Computed values

BaGe4O9 [P321] by r²SCAN shifted to the HSE06 gap → onset of direct absorption at 1 per μm 5.44 eV, calculated onset above band gap 0.24 eV, onset of direct absorption at 10 per μm 6.25 eV, direct absorption at 589 nm 0.00 per μm, efficiency of an ideal solar cell 0.5 μm thick by direct absorption 0.0 %